DFT results

zinc-blende CuCl by PBEsol → formation energy per atom -0.38 eV/atom; vs measured: formation enthalpy -134.7 kJ/mol (zincblende, 298 K)
LaYAl$_2$O$_6$ [R32], uniaxially strained by -0.5% along [0001] by PBE → mean transverse normal strain 0.090 %
TiTa$_2$NbO$_8$ [Cmmm] by PBEsol → formation energy per atom -2.77 eV/atom
Al$_3$BP$_3$Sb [P3m1], in the unit cell of Ga$_3$BP$_3$Sb by PBEsol → nearest-neighbor distance averaged over all atoms 2.297 Å, average of the 4 shortest interatomic distances from the Al site 2.382 Å